Task: estimate the r²SCAN+rVV10 result for BaAlGeH [P3m1].
Answer: computed smallest direct gap 1.431 eV

Task: estimate the RPBE result for Ag2H [P-3m1, No. 164].
Answer: volume 13.5 Å³/atom

Task: estimate the PBEsol result for γ-MgAgSb.
Answer: energy of formation -0.26 eV/atom

Task: estimate the PBEsol result for HfZrN2 [R3m, No. 160].
Answer: elastic constant C13 135.4 GPa, elastic constant C33 323.4 GPa, elastic constant C44 77.50 GPa, Drude plasma energy (mean over directions) 5.183 eV, Drude plasma energy (in the basal plane) 5.189 eV and Drude plasma energy (along c) 5.172 eV